Simulation summary

NaCl-type ScBi was studied in DFT-PBEsol, where its electron-phonon resistivity at 300 K equals 17.9 μΩ cm.